Relaxed structures from a DFT study of these cases:
- (1,3-cyclohexadiene)(p-cymene)ruthenium adsorbed on amorphous Ta2O5 with 4.7 OH per nm²
- the reaction O-H* + Ru(cymene)(chd) → O-Ru(cymene)(chd·H)* (Ru(cymene)(chd) = (1,3-cyclohexadiene)(p-cymene)ruthenium) on amorphous Ta2O5 with 4.7 OH per nm²
- the reaction O-H* + Ru(cymene)(chd) → O-Ru(chd)(cymene·H)* (Ru(cymene)(chd) = (1,3-cyclohexadiene)(p-cymene)ruthenium) on amorphous Ta2O5 with 4.7 OH per nm²
- the reaction Ru(cymene)(chd) → Ru(cymene)* + chd (Ru(cymene)(chd) = (1,3-cyclohexadiene)(p-cymene)ruthenium) on amorphous Ta2O5 with 4.7 OH per nm²

They can include metastable forms and reference structures, such as a clean host or a free molecule. Learned potentials proposed many of the starting structures, and made any amorphous part.

A slab (C10H26O66RuTa24), relaxed in r2SCAN+rVV10 with the first 49 atoms held:
127
Lattice="11.1278 0 0 -0.443 11.4116 0 0 0 35" pbc="T T F"
H 3.724 9.519 6
H 2.882 7.387 6.176
O 2.842 9.295 6.318
O 2.924 6.495 6.567
H 0.595 9.244 6.573
H 1.854 0.684 7.546
O 0.745 9.534 7.479
H 6.773 5.905 7.679
O 9.882 7.999 7.74
O 7.698 6.181 7.752
O 4.599 10.292 7.785
O 2.536 0.328 8.125
O 4.84 5.154 8.054
Ta 2.679 9.712 8.248
Ta 3.183 6.081 8.387
O 7.596 0.341 8.471
O 9.711 10.951 8.577
H 5.228 4.592 8.747
O 1.61 5.16 8.701
O 10.525 2.332 8.774
O 10.202 5.142 8.752
Ta 9.133 6.652 8.841
O 3.209 7.957 8.753
Ta 5.841 0.005 9.033
O 1.934 2.64 8.963
Ta 10.502 9.309 9.037
O 4.866 1.625 9.154
Ta 9.224 1.087 9.33
Ta 0.372 3.85 9.551
O 7.918 2.576 9.663
O 1.227 9.526 9.707
Ta 3.028 1.444 9.814
O 8.508 8.423 9.819
O 3.427 10.754 9.916
O -0.254 7.551 10.128
O 3.652 5.792 10.381
O 8.093 5.994 10.474
O 5.946 4.169 10.618
O 5.814 10.594 10.649
Ta 7.89 4.029 10.814
O 9.86 3.814 10.904
O 9.649 0.663 11.041
O 5.704 8.032 10.97
O 10.435 9.963 11.014
O 1.763 1.004 11.234
O 3.557 2.826 11.165
O 1.224 3.877 11.188
Ta 7.494 7.897 11.373
O 2.809 8.551 11.393
Ta 0.815 8.45 11.532
Ta 4.324 4.614 11.55
Ta 4.371 9.526 11.583
Ta -0.217 11.403 12.23
O 1.251 6.749 12.377
O 7.702 9.397 12.483
O 3.778 11.186 12.524
O -0.038 2.027 12.551
O 8.015 3.525 12.595
Ta 1.966 2.685 12.688
O 1.008 9.986 12.714
O 10.246 8.093 12.751
O 2.93 4.584 12.945
O 5.366 5.55 12.882
Ta 10.048 3.582 12.964
O 10.005 5.424 13.01
O 7.715 6.825 13.016
O 4.835 8.982 13.343
O 3.562 2.267 13.725
O 9.664 11.115 13.694
O 1.603 0.855 13.774
O 0.801 3.898 13.848
Ta 1.663 5.801 13.945
Ta 3.446 0.354 14.08
Ta 9.654 7.016 14.098
Ta 8.183 10.142 14.178
Ta 6.482 5.956 14.321
O 2.94 7.184 14.342
O 6.661 11.27 14.286
O 9.403 3.137 14.746
O 0.144 6.634 14.958
Ta 4.004 8.518 15.041
O 8.681 8.487 14.999
O 2.888 10.044 15.02
O 6.265 4.279 15.23
O 8.326 5.662 15.173
O 5.647 7.243 15.282
O 4.774 0.763 15.508
O 2.496 5.104 15.72
Ta 8.005 3.749 15.83
H 2.436 4.15 15.833
Ta 6.48 0.323 16.082
O 7.322 2.026 16.23
O 5.36 9.675 16.238
O 7.96 10.729 16.205
H 6.086 9.078 16.459
O 3.367 7.798 16.865
H 8.369 10.28 16.948
H 2.027 2.367 17.084
H 3.657 3.091 17.11
O 8.54 4.189 17.6
Ru 2.249 6.106 17.558
H 3.627 8.334 17.619
C 2.945 2.482 17.671
H 0.372 3.885 17.702
H 10.383 6.082 17.697
H 3.386 1.488 17.775
H 10.775 8.525 17.817
O 6.359 0.21 18.019
H 8.465 3.573 18.333
C 0.805 4.687 18.29
C 0.163 5.952 18.272
H 5.605 10.837 18.472
C 0.222 8.443 18.741
H 1.011 9.196 18.714
C 0.795 7.065 18.877
C 2.658 3.083 19.047
C 2.029 4.458 18.993
H 0.821 1.974 19.381
H 3.619 3.195 19.561
C 2.026 6.847 19.571
H 10.691 8.68 19.582
C 2.617 5.558 19.669
C 1.779 2.142 19.878
H 2.267 1.172 20
H 2.541 7.701 20.002
H 3.555 5.429 20.197
H 1.578 2.554 20.868

A slab (C10H26O66RuTa24), relaxed in r2SCAN+rVV10 with the first 49 atoms held:
127
Lattice="11.1278 0 0 -0.443 11.4116 0 0 0 35" pbc="T T F"
H 3.724 9.519 6
H 2.882 7.387 6.176
O 2.842 9.295 6.318
O 2.924 6.495 6.567
H 0.595 9.244 6.573
H 1.854 0.684 7.546
O 0.745 9.534 7.479
H 6.773 5.905 7.679
O 9.882 7.999 7.74
O 7.698 6.181 7.752
O 4.599 10.292 7.785
O 2.536 0.328 8.125
O 4.84 5.154 8.054
Ta 2.679 9.712 8.248
Ta 3.183 6.081 8.387
O 7.596 0.341 8.471
O 9.711 10.951 8.577
H 5.228 4.592 8.747
O 1.61 5.16 8.701
O 10.525 2.332 8.774
O 10.202 5.142 8.752
Ta 9.133 6.652 8.841
O 3.209 7.957 8.753
Ta 5.841 0.005 9.033
O 1.934 2.64 8.963
Ta 10.502 9.309 9.037
O 4.866 1.625 9.154
Ta 9.224 1.087 9.33
Ta 0.372 3.85 9.551
O 7.918 2.576 9.663
O 1.227 9.526 9.707
Ta 3.028 1.444 9.814
O 8.508 8.423 9.819
O 3.427 10.754 9.916
O -0.254 7.551 10.128
O 3.652 5.792 10.381
O 8.093 5.994 10.474
O 5.946 4.169 10.618
O 5.814 10.594 10.649
Ta 7.89 4.029 10.814
O 9.86 3.814 10.904
O 9.649 0.663 11.041
O 5.704 8.032 10.97
O 10.435 9.963 11.014
O 1.763 1.004 11.234
O 3.557 2.826 11.165
O 1.224 3.877 11.188
Ta 7.494 7.897 11.373
O 2.809 8.551 11.393
Ta 4.325 4.613 11.547
Ta 0.817 8.442 11.536
Ta 4.368 9.534 11.584
Ta -0.211 11.402 12.228
O 1.254 6.728 12.365
O 7.71 9.4 12.478
O 3.785 11.21 12.522
O -0.04 2.028 12.556
O 8.012 3.519 12.592
Ta 1.958 2.693 12.687
O 1.013 9.985 12.708
O 10.268 8.093 12.773
O 2.924 4.591 12.925
O 5.364 5.544 12.887
Ta 10.047 3.588 12.964
O 9.979 5.432 13
O 7.71 6.833 13.021
O 4.834 9.006 13.345
O 9.674 11.112 13.696
O 1.615 0.858 13.764
O 3.547 2.308 13.766
O 0.791 3.916 13.834
Ta 1.675 5.811 13.948
Ta 3.461 0.383 14.082
Ta 9.66 7.008 14.108
Ta 8.19 10.144 14.175
Ta 6.475 5.966 14.324
O 2.884 7.275 14.317
O 6.668 11.276 14.284
O 9.401 3.158 14.748
O 0.148 6.589 14.974
Ta 3.989 8.549 15.043
O 8.679 8.485 14.994
O 2.897 10.091 15.04
O 6.262 4.291 15.246
O 8.319 5.674 15.176
O 5.621 7.251 15.271
O 4.788 0.797 15.521
H 3.052 4.171 15.526
O 2.731 5.079 15.577
Ta 8.007 3.763 15.84
Ta 6.493 0.332 16.079
O 7.332 2.037 16.238
O 5.364 9.692 16.242
O 7.971 10.733 16.197
H 6.089 9.092 16.457
O 3.362 7.791 16.854
H 8.39 10.296 16.941
Ru 2.555 5.909 17.5
O 8.56 4.21 17.604
H 3.616 8.308 17.622
H 1.474 3.231 17.687
H 3.808 2.656 17.761
H 10.868 4.998 17.862
O 6.39 0.216 18.022
H 5.618 4.359 18.073
H 10.456 7.405 18.15
C 1.682 4.114 18.283
H 8.35 3.657 18.362
C 0.692 5.129 18.362
H 5.628 10.836 18.458
H 6.071 2.716 18.589
C 3.971 3.117 18.744
C 5.425 3.569 18.803
C 2.979 4.249 18.871
H 0.522 8.456 18.925
C 0.999 6.363 18.986
C 0.015 7.492 18.993
C 3.265 5.466 19.539
C 2.299 6.512 19.557
H 4.376 1.211 19.682
H 2.666 1.683 19.743
C 3.691 2.052 19.809
H 5.685 3.946 19.797
H 10.553 7.488 19.916
H 4.245 5.642 19.965
H 2.571 7.473 19.985
H 3.836 2.468 20.81

A slab (C16H34O66RuTa24), relaxed in r2SCAN+rVV10 with the first 49 atoms held:
141
Lattice="11.1278 0 0 -0.443 11.4116 0 0 0 35" pbc="T T F"
H 3.724 9.519 6
H 2.882 7.387 6.176
O 2.842 9.295 6.318
O 2.924 6.495 6.567
H 0.595 9.244 6.573
H 1.854 0.684 7.546
O 0.745 9.534 7.479
H 6.773 5.905 7.679
O 9.882 7.999 7.74
O 7.698 6.181 7.752
O 4.599 10.292 7.785
O 2.536 0.328 8.125
O 4.84 5.154 8.054
Ta 2.679 9.712 8.248
Ta 3.183 6.081 8.387
O 7.596 0.341 8.471
O 9.711 10.951 8.577
H 5.228 4.592 8.747
O 1.61 5.16 8.701
O 10.525 2.332 8.774
O 10.202 5.142 8.752
Ta 9.133 6.652 8.841
O 3.209 7.957 8.753
Ta 5.841 0.005 9.033
O 1.934 2.64 8.963
Ta 10.502 9.309 9.037
O 4.866 1.625 9.154
Ta 9.224 1.087 9.33
Ta 0.372 3.85 9.551
O 7.918 2.576 9.663
O 1.227 9.526 9.707
Ta 3.028 1.444 9.814
O 8.508 8.423 9.819
O 3.427 10.754 9.916
O -0.254 7.551 10.128
O 3.652 5.792 10.381
O 8.093 5.994 10.474
O 5.946 4.169 10.618
O 5.814 10.594 10.649
Ta 7.89 4.029 10.814
O 9.86 3.814 10.904
O 9.649 0.663 11.041
O 5.704 8.032 10.97
O 10.435 9.963 11.014
O 1.763 1.004 11.234
O 3.557 2.826 11.165
O 1.224 3.877 11.188
Ta 7.494 7.897 11.373
O 2.809 8.551 11.393
Ta 4.329 4.611 11.549
Ta 0.823 8.429 11.534
Ta 4.378 9.52 11.629
Ta -0.201 11.403 12.212
O 1.249 6.723 12.347
O 7.721 9.412 12.454
O 3.768 11.238 12.521
O -0.061 2.026 12.562
O 7.999 3.502 12.585
Ta 1.928 2.721 12.711
O 10.243 8.089 12.729
O 1.002 9.98 12.716
O 2.91 4.611 12.922
O 5.375 5.501 12.906
Ta 10.022 3.59 12.987
O 9.933 5.436 12.994
O 7.698 6.841 13.012
O 4.797 9.013 13.358
O 1.627 0.872 13.748
O 9.72 11.11 13.697
O 3.52 2.339 13.759
O 0.759 3.931 13.798
Ta 1.746 5.863 13.978
Ta 3.48 0.397 14.095
Ta 9.652 7.019 14.084
Ta 8.205 10.17 14.149
O 6.726 11.328 14.22
Ta 6.483 5.971 14.34
O 2.956 7.255 14.293
O 9.403 3.225 14.787
O 0.182 6.64 14.908
O 8.662 8.494 14.957
O 2.895 10.12 15.047
O 8.336 5.724 15.177
Ta 3.974 8.565 15.209
O 6.306 4.325 15.303
O 5.605 7.239 15.277
H 3.111 4.162 15.39
O 4.85 0.824 15.456
O 2.544 4.921 15.581
Ta 8.046 3.826 15.94
Ta 6.559 0.377 16.049
O 5.473 9.721 16.091
O 8.03 10.78 16.148
O 7.389 2.059 16.219
H 0.34 0.773 16.344
H 0.801 2.976 16.446
H 0.228 5.387 16.479
H 6.129 9.13 16.478
H 4.61 3.493 16.767
H 1.978 1.084 16.943
O 3.385 7.94 16.88
H 8.453 10.379 16.911
C 1.022 0.608 17.183
H 3.102 7.021 17.194
H 0.757 10.945 17.264
C 0.585 3.446 17.398
C 0.373 4.853 17.405
H 5.164 5.853 17.515
C 4.269 3.817 17.75
O 8.406 4.274 17.704
Ru 2.502 4.952 17.814
O 6.399 0.162 17.948
H 0.492 7.489 17.932
H 9.486 0.787 18.049
C 4.565 5.174 18.112
H 9.135 4.195 18.341
H 3.74 1.845 18.373
H 9.949 7.222 18.436
H 5.522 10.848 18.401
C 0.448 1.151 18.49
C 0.302 2.658 18.518
C 0.087 5.494 18.637
C -0.133 6.982 18.668
C 10.228 0.481 18.79
C 4.23 2.727 18.797
H 9.891 10.803 18.764
H 5.254 2.412 19.034
H 1.142 0.883 19.299
C 3.838 5.617 19.265
H 3.846 6.662 19.559
C 10.969 3.303 19.678
C 10.887 4.688 19.741
H 0.09 7.395 19.653
H 9.84 0.752 19.772
C 2.988 4.629 19.856
C 3.487 3.213 20.053
H 2.63 2.567 20.265
H 10.714 2.716 20.553
H 2.295 4.979 20.618
H 10.578 5.164 20.666
H 4.135 3.16 20.937
